Calculated properties

PBE gives Li2NaN3C3O3 (space group Cm, #8) an electron effective mass m* of 0.68 m0.
PBEsol gives ordered Mo0.25W0.75S2 (space group R3m, #160) an electron effective mass m* of 0.63 m0.
r2SCAN+D3(BJ) predicts that Li9PN2 (space group R-3m) has an electron effective mass m* of 0.38 m0.
PBEsol predicts that TiSi3O8 (space group C222, #21) has an electron effective mass m* of 3.28 m0.
r²SCAN gives SnSi3C4 (space group P-43m) an electron effective mass m* of 0.50 m0.
LDA predicts that 2H-WSSe has an electron effective mass m* of 0.46 m0.
PW91 predicts that GaIn2Sc3N6 (space group R3, #146) has an electron effective mass m* of 0.20 m0.
PBEsol predicts that ordered AlP0.2As0.8 (space group R3m, #160) has an electron effective mass m* of 0.31 m0.
r2SCAN+D3(BJ) gives a nanosheet of ordered MoS1.5Te0.5 (space group Cm, #8) (1 ML) an electron effective mass m* of 0.57 m0.
PBEsol gives PdPtSe2S2 (space group P2_1/c, #14) (remark: doubtful: the gap is so narrow that the bands may be inverted) an electron effective mass m* of 0.62 m0.
PBEsol gives ordered Cd0.8Zn0.2Te (space group Imm2, #44) an electron effective mass m* of 0.05 m0.
PBEsol gives lithium zinc antimonide (LiZnSb) (space group F-43m, #216) an electron effective mass m* of 0.06 m0.
rev-vdW-DF2 gives ordered MoSe1.4Te0.6 (space group Cm, #8) (remark: doubtful) an electron effective mass m* of 0.54 m0.
GLLB-SC gives a nanosheet of boron nitride (BN) (space group Fmm2, #42) (5-layer stack) (remark: doubtful) an electron effective mass m* of 0.55 m0.
r²SCAN gives ordered CsPbBr2.5Cl0.5 (space group I4/mmm, #139) an electron effective mass m* of 0.23 m0.
r²SCAN predicts that ordered Na2Mo0.5W0.5O4 (space group F-43m, #216) (remark: doubtful) has an electron effective mass m* of 7.53 m0.